First-principles data

Calculations on the rubidium rhodium oxide Rb4RhO4 [C2/m] with r²SCAN yield a net moment of 0.33 μB per atom.